DFT results

wurtzite AlN (P63mc), Pb substituting for Al, under +1% of biaxial strain in the (0001) plane, 2.78% Pb by revPBE+D3(BJ) => total magnetization of the cell 1 Bohr magnetons, maximum site-projected spin moment 0.212 Bohr magnetons
AlIn$_{2}$Sc$_{3}$N$_{6}$ (C2/m) by GGA-PBE (remark: doubtful) => directionally averaged hole effective mass (harmonic mean) 0.664 m_e
TaNbMoSi₆ (P2, no. 3), Vac_Si[0] (next to 1 Mo, 1 Nb, 9 Si and 3 Ta), supercell of 36 atoms by GGA-PBE => average outward movement of the atoms coordinating the defect site -0.038 Å, greatest distance moved by any host atom 0.161 Å
(11-20) wurtzite gallium antimonide surface, 6.4 Å film by r²SCAN => surface energy σ 0.51 J m⁻²